Pt$_{3}$Zn$_{3}$SiSn in Amm2; PBEsol (remark: doubtful: it includes the strain energy of another functional's geometry); heat of formation -0.30 eV atom⁻¹
Ba$_{6}$SnPbO$_{2}$ in Fm$\bar{3}$m; r2SCAN (remark: doubtful: it includes the strain energy of another functional's geometry); heat of formation -1.57 eV atom⁻¹
In$_{2}$AsSb in Pmm2; LDA+SOC; heat of formation 0.02 eV atom⁻¹
Y$_{3}$CCl$_{5}$ in P$\bar{6}$2m; PBEsol; heat of formation -1.21 eV atom⁻¹
SrYIr$_{4}$C$_{4}$ in F222; LDA (remark: doubtful: it includes the strain energy of another functional's geometry); heat of formation 0.11 eV atom⁻¹
LaAlO$_{3}$ (lanthanum aluminate) in P3m1; PBE; heat of formation -2.77 eV atom⁻¹ [experiment: La2Al2O6 (R-3c): formation enthalpy = -3588 kJ/mol (298 K)]
La$_{2}$AgZn in P4/mmm; PBE; heat of formation -0.30 eV atom⁻¹
HfNbTi$_{2}$O$_{8}$ in Cmm2; PBE; heat of formation -2.99 eV atom⁻¹